When chalcopyrite copper gallium telluride [I$\bar{4}$2d] is calculated with DFT-r2SCAN, the ΔH$_{f}$ is -0.3 eV atom⁻¹. In the lab, CuGaTe2 (I-42d) shows a formation enthalpy of -168.2 kJ/mol, or -0.4358 eV/atom.